Computed values

monoclinic Si3Ge2Sn (Cm), (010) surface plane, d_slab = 6.0 Å, hydrogen termination by HSE06 → centre-to-centre vertical distance between the film's highest and lowest atoms other than hydrogen 4.149 Å, minimum interatomic distance excluding H atoms 2.345 Å
monoclinic Si (P2_1/m), (100) surface plane, d_slab = 14.2 Å, hydrogen termination by HSE06 → centre-to-centre vertical distance between the film's highest and lowest atoms other than hydrogen 13.36 Å, minimum interatomic distance excluding H atoms 2.313 Å
SnGe3 (Cmcm), (001) surface, 8.3 Å film, hydrogen-capped by r²SCAN → centre-to-centre vertical distance between the film's highest and lowest atoms other than hydrogen 6.286 Å, minimum interatomic distance excluding H atoms 2.438 Å
tetragonal GeSi2 (I4_1/amd), (110) surface plane, d_slab = 9.6 Å, hydrogen termination by HSE06 → centre-to-centre vertical distance between the film's highest and lowest atoms other than hydrogen 8.257 Å, minimum interatomic distance excluding H atoms 2.338 Å